Computed values

Q: What does HSE06 give for interstitial N near the interface of amorphous Al2O3 on amorphous InGaZnO4 (1.1 Å into the amorphous InGaZnO4 from interface 1, bonded to 1 Ga + 2 O at charge +3, bonded to 1 Al + 1 Ga + 1 O + 1 Zn at charge -1) (remark: one site in one model; the glass itself may hold the carrier; a lower electronic state wasn't relaxed; this method missed its lab check; includes rebonding)?
A: The vertical defect level above the valence band edge of amorphous InGaZnO4, charge state 0 to +1 is 0.40 eV, the Franck-Condon relaxation energy in charge state +1 after the vertical transition from 0 is 1.91 eV and the ΔQ (+1/0) is 9.3 amu^½ Å.